{"compound": "tetragonal SmAu2Ge2", "space_group": "I4/mmm", "method": "TM", "net spin moment [μB per atom]": 1.14}
{"compound": "tetragonal In2GaBN4", "space_group": "I-42m", "method": "r2SCAN+SOC", "V/N [Å³ per atom]": 11.5}
{"compound": "monoclinic TaPt4Se10", "space_group": "C2/m", "method": "rev-vdW-DF2", "V/N [Å³ per atom]": 21.7}
{"compound": "BaYLiTe3", "space_group": "P21/m", "method": "r2SCAN", "heat of formation [eV atom⁻¹]": -1.74}
{"compound": "trigonal RbHf2Cl6", "space_group": "P-31m", "method": "PET-OMat-S (machine-learned potential)", "softest optical mode frequency at q = 0 (negative if unstable) [cm^-1]": -81.66}
{"compound": "rhombohedral AlSCl", "space_group": "R3m", "system": "+0.8% uniaxial strain along [11-20]", "method": "rev-vdW-DF2", "V/N [Å³ per atom]": 23.2}
{"compound": "alpha-elemental nitrogen", "space_group": "Pa-3", "method": "TASK", "remark": "doubtful: the differences between the cells may be largely numerical noise or rounding", "conduction-band effective mass [m_0]": 2.51}
{"compound": "monoclinic NaH2I", "space_group": "P21/m", "method": "LDA", "theoretical lowest direct bandgap [eV]": 4.559}